With r²SCAN+rVV10, we obtain for fluorinated anatase TiO2(001), with 4.7 terminal F per nm², after adsorbing 1.6 HF per nm² (1.28 nm² cell) (remark: a rebuilt layer, which a real surface needn't reach; from a provisional projection) a mean F-Ti ICOHP (added F bonded to 2 Ti) of -3.45 eV and a mean F-Ti bond order ICOBI (added F bonded to 2 Ti) of 0.40.